Calculated properties

Task: estimate the r2SCAN meta-GGA result for monoclinic gold indium antimonide (Au₂InSb) in No. 6.
Answer: interband part of Im ε(ω) at a photon energy of 3 eV 8.7 and interband part of Im ε(ω) at a photon energy of 5 eV 3.9